{"compound": "Pd₂SrGeSi", "space_group": "I4mm, no. 107", "method": "r2SCAN", "dip position in the reflection spectrum [nm]": 440, "dip reflectivity R_dip [%]": 29}
{"compound": "NaBiP4O12", "space_group": "P21/c", "method": "r2SCAN", "volume [Å^3/atom]": 13.0}
{"compound": "Ba4As2P", "space_group": "I-42d", "method": "r2SCAN+rVV10", "elastic constant C11 [GPa]": 66.2, "elastic constant C12 [GPa]": 22.4, "elastic constant C13 [GPa]": 20.0, "elastic constant C33 [GPa]": 64.1, "elastic constant C44 [GPa]": 9.8, "elastic constant C66 [GPa]": 13.8}
{"compound": "Sn₃In₄", "space_group": "P2₁/m, no. 11", "method": "r2SCAN", "5s orbital population per In atom (occupied states)": 1.3, "centroid of the occupied In 5s PDOS (E_F = 0) [eV]": -4.85, "5p orbital population per In atom (occupied states)": 1.8, "centroid of the occupied In 5p PDOS (E_F = 0) [eV]": -3.38, "5s orbital population per Sn atom (occupied states)": 1.5, "centroid of the occupied Sn 5s PDOS (E_F = 0) [eV]": -6.77}